DFT results

Calculations on the gas-phase reaction Sb(NEtMe)3 → Sb(NEtMe)2 + NEtMe with a collision-limit estimate on PBE0-D3(BJ) (remark: not checked against measurements) yield a log10 of the upper limit to the high-pressure-limit rate constant (s⁻¹) at 200 °C of -2.8, a log10 of the upper limit to the high-pressure-limit rate constant (s⁻¹) at 300 °C of 1.3 and a log10 of the upper limit to the high-pressure-limit rate constant (s⁻¹) at 400 °C of 4.2.
With a collision-limit estimate on PBE0-D3(BJ), we obtain for the gas-phase reaction In(vinyl)3 → In(vinyl)2 + vinyl (remark: not checked against measurements) a log10 of the upper limit to the high-pressure-limit rate constant (s⁻¹) at 200 °C of -12.4, a log10 of the upper limit to the high-pressure-limit rate constant (s⁻¹) at 300 °C of -6.8 and a log10 of the upper limit to the high-pressure-limit rate constant (s⁻¹) at 400 °C of -2.8.
Calculations on the gas-phase reaction Pt(thd)2 → Pt(thd) + thd (thd: 2,2,6,6-tetramethyl-3,5-heptanedionato) with a collision-limit estimate on ωB97M-V//PBE0-D3(BJ) (remark: not checked against measurements) yield a log10 of the upper limit to the high-pressure-limit rate constant (s⁻¹) at 200 °C of -28.0, a log10 of the upper limit to the high-pressure-limit rate constant (s⁻¹) at 300 °C of -18.9 and a log10 of the upper limit to the high-pressure-limit rate constant (s⁻¹) at 400 °C of -12.6.
Calculations on the gas-phase reaction Y(acac)3 → Y(acac)2 + acac (acac: acetylacetonato) with a collision-limit estimate on PBE0-D3(BJ) (remark: not checked against measurements; the functionals disagree widely) yield a log10 of the upper limit to the high-pressure-limit rate constant (s⁻¹) at 200 °C of -32.5, a log10 of the upper limit to the high-pressure-limit rate constant (s⁻¹) at 300 °C of -23.2 and a log10 of the upper limit to the high-pressure-limit rate constant (s⁻¹) at 400 °C of -16.7.
Calculations on the gas-phase reaction GaH2(vinyl) → GaH2 + vinyl with a collision-limit estimate on ωB97M-V//PBE0-D3(BJ) (remark: not checked against measurements) yield a log10 of the upper limit to the high-pressure-limit rate constant (s⁻¹) at 200 °C of -20.6, a log10 of the upper limit to the high-pressure-limit rate constant (s⁻¹) at 300 °C of -13.9 and a log10 of the upper limit to the high-pressure-limit rate constant (s⁻¹) at 400 °C of -9.1.
With a collision-limit estimate on PBE0-D3(BJ), we obtain for the gas-phase reaction ReCp(CO)2(NCMe) → ReCp(CO)2 + MeCN (NCMe: acetonitrile) (remark: not checked against measurements) a log10 of the upper limit to the high-pressure-limit rate constant (s⁻¹) at 200 °C of -2.7, a log10 of the upper limit to the high-pressure-limit rate constant (s⁻¹) at 300 °C of 0.8 and a log10 of the upper limit to the high-pressure-limit rate constant (s⁻¹) at 400 °C of 3.3.
Calculations on the gas-phase reaction InCpMe2 → InMe2 + Cp with a collision-limit estimate on ωB97M-V//PBE0-D3(BJ) (remark: not checked against measurements) yield a log10 of the upper limit to the high-pressure-limit rate constant (s⁻¹) at 200 °C of -8.3, a log10 of the upper limit to the high-pressure-limit rate constant (s⁻¹) at 300 °C of -3.4 and a log10 of the upper limit to the high-pressure-limit rate constant (s⁻¹) at 400 °C of 0.0.
Calculations on the gas-phase reaction Ru(CO)4(NH3) → Ru(CO)3(NH3) + CO with a collision-limit estimate on PBE0-D3(BJ) (remark: not checked against measurements) yield a log10 of the upper limit to the high-pressure-limit rate constant (s⁻¹) at 200 °C of 4.7, a log10 of the upper limit to the high-pressure-limit rate constant (s⁻¹) at 300 °C of 7.1 and a log10 of the upper limit to the high-pressure-limit rate constant (s⁻¹) at 400 °C of 8.7.
With a collision-limit estimate on ωB97M-V//PBE0-D3(BJ), we obtain for the gas-phase reaction B(NH2)(NMe2)2 → B(NH2)(NMe2) + NMe2 (remark: not checked against measurements) a log10 of the upper limit to the high-pressure-limit rate constant (s⁻¹) at 200 °C of -30.7, a log10 of the upper limit to the high-pressure-limit rate constant (s⁻¹) at 300 °C of -21.8 and a log10 of the upper limit to the high-pressure-limit rate constant (s⁻¹) at 400 °C of -15.6.
Calculations on the gas-phase reaction Cr(acnac)3 → Cr(acnac)2 + acnac (acnac: 4-methylamino-3-penten-2-onato) with a collision-limit estimate on r2SCAN-D4//PBE0-D3(BJ) (remark: not checked against measurements) yield a log10 of the upper limit to the high-pressure-limit rate constant (s⁻¹) at 200 °C of -14.0, a log10 of the upper limit to the high-pressure-limit rate constant (s⁻¹) at 300 °C of -7.7 and a log10 of the upper limit to the high-pressure-limit rate constant (s⁻¹) at 400 °C of -3.3.
Calculations on the gas-phase reaction ZnCl(OMe) → Zn(OMe) + Cl with a collision-limit estimate on r2SCAN-D4//PBE0-D3(BJ) (remark: not checked against measurements) yield a log10 of the upper limit to the high-pressure-limit rate constant (s⁻¹) at 200 °C of -30.6, a log10 of the upper limit to the high-pressure-limit rate constant (s⁻¹) at 300 °C of -22.3 and a log10 of the upper limit to the high-pressure-limit rate constant (s⁻¹) at 400 °C of -16.5.
Calculations on the gas-phase reaction ZnMe(OSiH3) → ZnMe + OSiH3 with a collision-limit estimate on PBE0-D3(BJ) (remark: not checked against measurements) yield a log10 of the upper limit to the high-pressure-limit rate constant (s⁻¹) at 200 °C of -30.6, a log10 of the upper limit to the high-pressure-limit rate constant (s⁻¹) at 300 °C of -22.2 and a log10 of the upper limit to the high-pressure-limit rate constant (s⁻¹) at 400 °C of -16.3.